Formula & Space group & System & Theory & Remark & Result \\
\hline
Ga₃Al₃As₅Sb & Cm & -1% biaxial strain in the (001) plane & MACE-MPA-0+D3(BJ) (machine-learned potential) & - & volume per atom 23.3 Å3/atom \\
SnSiGe₂ & P3m1 & +1.2% uniaxial strain along [11-20] & PBE & - & lowest ω_opt(Γ) (< 0 if imaginary) 40.97 cm-1 \\
Fe₃PtNi₈ & Pmmm & +3% biaxial strain in the (100) plane, other dimensions held & PET-OMat-S (machine-learned potential) & - & strain-induced change in total energy 24.63 meV atom⁻¹; average in-plane stress (σ_xx + σ_yy)/2 (tensile > 0) 10.77 GPa \\
SrEu & Cmmm & +4.5% shear strain between [010] and [001] & PBE+D3(BJ)+U & - & calculated bandgap 0.00 eV \\
NbW₂C₃ & P3m1 & P3m1 order with 17% unlike pairs & r2SCAN & - & DOS near E_F (about ±0.4 eV) 0.486 states/eV per atom \\
In2BAs3 & Imm2 & - & PET-OMat-S (machine-learned potential) & - & lowest ω_opt(Γ) (< 0 if imaginary) 51.01 cm-1 \\
HfNb₅N₆ & P-31m & - & MACE-MPA-0 (machine-learned potential) & without LO-TO splitting & highest-frequency Γ mode without LO–TO splitting 518 cm-1 \\
beta-Si3N4 & P63/m & +3.6% uniaxial strain along [11-20], other dimensions held & PET-OMat-S (machine-learned potential) & - & strain-induced change in total energy 16.56 meV atom⁻¹; axial stress under uniaxial loading (tensile positive) 13.71 GPa \\